DFT results

isolated neutral Kr–Sn atom pair, ΔE = E_pair − ΣE_atom, lowest electronic state identified by scalar-relativistic PBE0 (remark: not checked against measurements) -> two-body interaction energy at 2.2 Å separation 2.465 eV, two-body interaction energy at 2.4 Å separation 1.099 eV, two-body interaction energy at 2.6 Å separation 0.441 eV, two-body interaction energy at 2.8 Å separation 0.138 eV, two-body interaction energy at 3 Å separation 0.009 eV, two-body interaction energy at 3.25 Å separation -0.043 eV
isolated neutral Be–Ca atom pair, ΔE = E_pair − ΣE_atom, lowest electronic state identified by scalar-relativistic ωB97M-V (remark: not checked against measurements) -> two-body interaction energy at 2.2 Å separation 1.653 eV, two-body interaction energy at 2.4 Å separation 1.100 eV, two-body interaction energy at 2.6 Å separation 0.560 eV, two-body interaction energy at 2.8 Å separation 0.252 eV
an isolated pair of neutral Rb and Xe atoms, lowest electronic state found, relative to the separate atoms by scalar-relativistic PBE0 (remark: not checked against measurements) -> two-body interaction energy at 0.7 Å separation 1005.9 eV, two-body interaction energy at 0.8 Å separation 615.5 eV, two-body interaction energy at 0.9 Å separation 395.7 eV, two-body interaction energy at 1 Å separation 267.2 eV, two-body interaction energy at 1.1 Å separation 186.7 eV, two-body interaction energy at 1.2 Å separation 132.6 eV
isolated neutral Ne–K atom pair, ΔE = E_pair − ΣE_atom, lowest electronic state identified by scalar-relativistic CCSD(T) (remark: not checked against measurements) -> two-body interaction energy at 1.5 Å separation 8.480 eV, two-body interaction energy at 1.6 Å separation 5.702 eV, two-body interaction energy at 1.8 Å separation 2.539 eV, two-body interaction energy at 2 Å separation 1.133 eV, two-body interaction energy at 2.2 Å separation 0.524 eV, two-body interaction energy at 2.4 Å separation 0.264 eV
an isolated pair of neutral Na and Mg atoms, lowest electronic state found, relative to the separate atoms by scalar-relativistic Hartree-Fock (remark: not checked against measurements) -> two-body interaction energy at 0.8 Å separation 95.80 eV, two-body interaction energy at 0.9 Å separation 58.54 eV, two-body interaction energy at 1 Å separation 36.98 eV, two-body interaction energy at 1.1 Å separation 24.37 eV, two-body interaction energy at 1.2 Å separation 16.84 eV, two-body interaction energy at 1.3 Å separation 12.22 eV
isolated neutral Cu–Y atom pair, ΔE = E_pair − ΣE_atom, lowest electronic state identified by scalar-relativistic ωB97M-V (remark: not checked against measurements) -> two-body interaction energy at 1.2 Å separation 45.39 eV, two-body interaction energy at 1.3 Å separation 28.72 eV, two-body interaction energy at 1.4 Å separation 18.17 eV, two-body interaction energy at 1.5 Å separation 11.52 eV, two-body interaction energy at 1.6 Å separation 7.303 eV, two-body interaction energy at 1.8 Å separation 2.630 eV
isolated neutral Sr–Pd atom pair, ΔE = E_pair − ΣE_atom, lowest electronic state identified by scalar-relativistic ωB97M-V (remark: not checked against measurements) -> two-body interaction energy at 1.3 Å separation 47.04 eV, two-body interaction energy at 1.4 Å separation 29.44 eV, two-body interaction energy at 1.5 Å separation 18.15 eV, two-body interaction energy at 1.6 Å separation 10.90 eV, two-body interaction energy at 1.8 Å separation 3.301 eV, two-body interaction energy at 2 Å separation 0.221 eV
isolated neutral Zr–Rh atom pair, ΔE = E_pair − ΣE_atom, lowest electronic state identified by scalar-relativistic CCSD(T) (remark: not checked against measurements) -> two-body interaction energy at 0.45 Å separation 3615.6 eV, two-body interaction energy at 0.5 Å separation 2611.8 eV, two-body interaction energy at 0.6 Å separation 1477.2 eV, two-body interaction energy at 0.7 Å separation 881.9 eV, two-body interaction energy at 0.8 Å separation 524.8 eV, two-body interaction energy at 0.9 Å separation 308.0 eV
isolated neutral Tc–Hg atom pair, ΔE = E_pair − ΣE_atom, lowest electronic state identified by scalar-relativistic Hartree-Fock (remark: not checked against measurements) -> two-body interaction energy at 0.4 Å separation 7833.6 eV, two-body interaction energy at 0.45 Å separation 5455.7 eV, two-body interaction energy at 0.5 Å separation 3895.3 eV, two-body interaction energy at 0.6 Å separation 2143.3 eV, two-body interaction energy at 0.7 Å separation 1247.4 eV, two-body interaction energy at 0.8 Å separation 737.7 eV
an isolated pair of neutral Ne and Ge atoms, lowest electronic state found, relative to the separate atoms by scalar-relativistic MP2 (remark: not checked against measurements; less sure, as one determinant describes the pair poorly) -> two-body interaction energy at 0.7 Å separation 229.9 eV
isolated neutral S–Hf atom pair, ΔE = E_pair − ΣE_atom, lowest electronic state identified by scalar-relativistic PBE0 (remark: not checked against measurements) -> two-body interaction energy at 0.6 Å separation 864.4 eV, two-body interaction energy at 0.7 Å separation 507.5 eV, two-body interaction energy at 0.8 Å separation 313.4 eV
isolated neutral B–Mo atom pair, ΔE = E_pair − ΣE_atom, lowest electronic state identified by scalar-relativistic LDA (remark: not checked against measurements) -> two-body interaction energy at 0.4 Å separation 860.1 eV, two-body interaction energy at 0.45 Å separation 620.1 eV, two-body interaction energy at 0.5 Å separation 458.2 eV, two-body interaction energy at 0.6 Å separation 264.1 eV, two-body interaction energy at 0.7 Å separation 156.5 eV, two-body interaction energy at 0.8 Å separation 92.10 eV
an isolated pair of neutral O and Na atoms, lowest electronic state found, relative to the separate atoms by scalar-relativistic Hartree-Fock (remark: not checked against measurements) -> two-body interaction energy at 0.3 Å separation 949.1 eV, two-body interaction energy at 0.35 Å separation 658.9 eV, two-body interaction energy at 0.4 Å separation 465.6 eV, two-body interaction energy at 0.45 Å separation 334.0 eV, two-body interaction energy at 0.5 Å separation 242.3 eV, two-body interaction energy at 0.6 Å separation 133.2 eV
an isolated pair of neutral Al and Cs atoms, lowest electronic state found, relative to the separate atoms by scalar-relativistic PBE0 (remark: not checked against measurements) -> two-body interaction energy at 0.25 Å separation 7564.4 eV, two-body interaction energy at 0.3 Å separation 5043.5 eV, two-body interaction energy at 0.35 Å separation 3476.7 eV, two-body interaction energy at 0.4 Å separation 2448.1 eV, two-body interaction energy at 0.45 Å separation 1775.8 eV, two-body interaction energy at 0.5 Å separation 1325.4 eV
isolated neutral B–Al atom pair, ΔE = E_pair − ΣE_atom, lowest electronic state identified by scalar-relativistic r2SCAN (remark: not checked against measurements) -> two-body interaction energy at 0.07 Å separation 8517.0 eV, two-body interaction energy at 0.1 Å separation 5076.9 eV, two-body interaction energy at 0.125 Å separation 3567.5 eV, two-body interaction energy at 0.15 Å separation 2629.6 eV, two-body interaction energy at 0.2 Å separation 1591.4 eV, two-body interaction energy at 0.25 Å separation 1067.1 eV
isolated neutral Lu–Pt atom pair, ΔE = E_pair − ΣE_atom, lowest electronic state identified by scalar-relativistic Hartree-Fock (remark: not checked against measurements; lacks spin-orbit coupling, which matters here) -> two-body interaction energy at 1.1 Å separation 169.8 eV, two-body interaction energy at 1.2 Å separation 104.9 eV, two-body interaction energy at 1.3 Å separation 65.02 eV, two-body interaction energy at 1.4 Å separation 40.01 eV, two-body interaction energy at 1.5 Å separation 24.27 eV, two-body interaction energy at 1.6 Å separation 14.32 eV
isolated neutral K–K diatomic system, ΔE = E_pair − ΣE_atom, lowest electronic state identified by scalar-relativistic PBE0 (remark: not checked against measurements) -> two-body interaction energy at 3 Å separation -0.044 eV, two-body interaction energy at 3.25 Å separation -0.272 eV
isolated neutral Cr–Re atom pair, ΔE = E_pair − ΣE_atom, lowest electronic state identified by scalar-relativistic LDA (remark: not checked against measurements) -> two-body interaction energy at 0.3 Å separation 9936.2 eV, two-body interaction energy at 0.35 Å separation 6610.1 eV, two-body interaction energy at 0.4 Å separation 4489.0 eV, two-body interaction energy at 0.45 Å separation 3126.1 eV, two-body interaction energy at 0.5 Å separation 2237.2 eV, two-body interaction energy at 0.6 Å separation 1211.7 eV
isolated neutral Be–Ga atom pair, ΔE = E_pair − ΣE_atom, lowest electronic state identified by scalar-relativistic ωB97M-V (remark: not checked against measurements) -> two-body interaction energy at 0.8 Å separation 59.97 eV, two-body interaction energy at 0.9 Å separation 39.29 eV, two-body interaction energy at 1 Å separation 26.71 eV, two-body interaction energy at 1.1 Å separation 18.52 eV, two-body interaction energy at 1.2 Å separation 12.90 eV, two-body interaction energy at 1.3 Å separation 8.937 eV
an isolated pair of neutral Al and Ar atoms, lowest electronic state found, relative to the separate atoms by scalar-relativistic Hartree-Fock (remark: not checked against measurements) -> two-body interaction energy at 0.9 Å separation 108.6 eV, two-body interaction energy at 1 Å separation 77.09 eV, two-body interaction energy at 1.1 Å separation 53.77 eV, two-body interaction energy at 1.2 Å separation 36.86 eV, two-body interaction energy at 1.3 Å separation 25.13 eV, two-body interaction energy at 1.4 Å separation 17.20 eV
isolated neutral Se–Rh atom pair, ΔE = E_pair − ΣE_atom, lowest electronic state identified by scalar-relativistic Hartree-Fock (remark: not checked against measurements) -> two-body interaction energy at 1.3 Å separation 42.59 eV, two-body interaction energy at 1.4 Å separation 26.70 eV, two-body interaction energy at 1.5 Å separation 16.65 eV, two-body interaction energy at 1.6 Å separation 10.24 eV, two-body interaction energy at 1.8 Å separation 3.400 eV, two-body interaction energy at 2 Å separation 0.551 eV
isolated neutral He–Kr atom pair, ΔE = E_pair − ΣE_atom, lowest electronic state identified by scalar-relativistic ωB97M-V (remark: the same calculation in r2SCAN missed its lab check on noble gases' repulsion below 80 eV) -> two-body interaction energy at 0.7 Å separation 73.01 eV, two-body interaction energy at 0.8 Å separation 48.72 eV, two-body interaction energy at 0.9 Å separation 34.62 eV, two-body interaction energy at 1 Å separation 25.46 eV, two-body interaction energy at 1.1 Å separation 18.80 eV, two-body interaction energy at 1.2 Å separation 13.88 eV
isolated neutral Ti–La atom pair, ΔE = E_pair − ΣE_atom, lowest electronic state identified by scalar-relativistic ωB97M-V (remark: not checked against measurements) -> two-body interaction energy at 2.2 Å separation -1.051 eV
isolated neutral P–Pt atom pair, ΔE = E_pair − ΣE_atom, lowest electronic state identified by scalar-relativistic r2SCAN (remark: not checked against measurements) -> two-body interaction energy at 0.25 Å separation 10812.7 eV, two-body interaction energy at 0.3 Å separation 6912.8 eV, two-body interaction energy at 0.35 Å separation 4643.8 eV, two-body interaction energy at 0.4 Å separation 3226.5 eV, two-body interaction energy at 0.45 Å separation 2286.7 eV, two-body interaction energy at 0.5 Å separation 1650.5 eV
isolated neutral Nb–Sn atom pair, ΔE = E_pair − ΣE_atom, lowest electronic state identified by scalar-relativistic MP2 (remark: not checked against measurements) -> two-body interaction energy at 1.1 Å separation 155.9 eV, two-body interaction energy at 1.2 Å separation 104.4 eV, two-body interaction energy at 1.3 Å separation 69.97 eV, two-body interaction energy at 1.4 Å separation 46.51 eV, two-body interaction energy at 1.5 Å separation 30.52 eV, two-body interaction energy at 1.6 Å separation 19.74 eV
isolated neutral Ca–Sc atom pair, ΔE = E_pair − ΣE_atom, lowest electronic state identified by scalar-relativistic LDA (remark: not checked against measurements) -> two-body interaction energy at 0.5 Å separation 886.1 eV, two-body interaction energy at 0.6 Å separation 530.4 eV, two-body interaction energy at 0.7 Å separation 322.7 eV, two-body interaction energy at 0.8 Å separation 193.7 eV, two-body interaction energy at 0.9 Å separation 121.5 eV, two-body interaction energy at 1 Å separation 81.46 eV
isolated neutral He–Rh atom pair, ΔE = E_pair − ΣE_atom, lowest electronic state identified by scalar-relativistic CCSD(T) (remark: not checked against measurements) -> two-body interaction energy at 1.4 Å separation 1.628 eV, two-body interaction energy at 1.5 Å separation 0.939 eV, two-body interaction energy at 1.6 Å separation 0.575 eV, two-body interaction energy at 1.8 Å separation 0.535 eV, two-body interaction energy at 2 Å separation 0.361 eV, two-body interaction energy at 2.2 Å separation 0.231 eV
isolated neutral Mg–W atom pair, ΔE = E_pair − ΣE_atom, lowest electronic state identified by scalar-relativistic CCSD(T) (remark: not checked against measurements; lacks spin-orbit coupling, which matters here) -> two-body interaction energy at 1 Å separation 108.4 eV, two-body interaction energy at 1.1 Å separation 72.19 eV, two-body interaction energy at 1.2 Å separation 47.61 eV, two-body interaction energy at 1.3 Å separation 31.57 eV, two-body interaction energy at 1.4 Å separation 21.49 eV, two-body interaction energy at 1.5 Å separation 15.08 eV
isolated neutral Ne–Au atom pair, ΔE = E_pair − ΣE_atom, lowest electronic state identified by scalar-relativistic PBE0 (remark: not checked against measurements) -> two-body interaction energy at 2 Å separation 1.393 eV, two-body interaction energy at 2.2 Å separation 0.691 eV, two-body interaction energy at 2.4 Å separation 0.344 eV, two-body interaction energy at 2.6 Å separation 0.168 eV, two-body interaction energy at 2.8 Å separation 0.078 eV
isolated neutral Ne–Pt atom pair, ΔE = E_pair − ΣE_atom, lowest electronic state identified by scalar-relativistic r2SCAN (remark: not checked against measurements) -> two-body interaction energy at 0.6 Å separation 636.5 eV, two-body interaction energy at 0.7 Å separation 368.4 eV, two-body interaction energy at 0.8 Å separation 223.0 eV
isolated neutral Cl–Os atom pair, ΔE = E_pair − ΣE_atom, lowest electronic state identified by scalar-relativistic ωB97M-V (remark: not checked against measurements; lacks spin-orbit coupling, which matters here) -> two-body interaction energy at 1 Å separation 130.8 eV, two-body interaction energy at 1.1 Å separation 81.50 eV, two-body interaction energy at 1.2 Å separation 50.40 eV, two-body interaction energy at 1.3 Å separation 30.85 eV, two-body interaction energy at 1.4 Å separation 18.36 eV, two-body interaction energy at 1.5 Å separation 10.14 eV
isolated neutral Cr–Ge atom pair, ΔE = E_pair − ΣE_atom, lowest electronic state identified by scalar-relativistic MP2 (remark: not checked against measurements) -> two-body interaction energy at 0.25 Å separation 8210.9 eV, two-body interaction energy at 0.3 Å separation 5331.6 eV, two-body interaction energy at 0.35 Å separation 3666.6 eV, two-body interaction energy at 0.4 Å separation 2557.5 eV, two-body interaction energy at 0.45 Å separation 1765.7 eV, two-body interaction energy at 0.5 Å separation 1250.0 eV